Computed values

thermal ALD cycle [RhCl(PF3)2]2/purge/B2H6/purge for Rh growth on Rh(211), doses: 10 Pa for 2 s then 100 Pa for 10 s, with 5 s purges
functional: a mean-field microkinetic model on rev-vdW-DF2 (worse than guessing on published processes)
remark: this model missed its lab check; every site acts as a step edge in the model; saturation is unsure, as dense layers rebuild the surface; self-limited growth, with solid Rh2P favoured; growth that counts as self-limited may still rise with the dose
net Rh growth per cycle at 200 °C: 29 atoms/nm²